Simulation summary

With LAK on r2SCAN geometries, we obtain for an O atom (bonded to 2 In and 2 Ga at 1.87 to 2.60 Å) in a-InGaZnO4 at a low density of 5.53 g/cm³ (defect-free, quenched sample 2) (remark: such values missed their lab check; a learned potential made the glass) an electric quadrupole coupling constant C_Q of the O-17 nucleus of 4.38 MHz.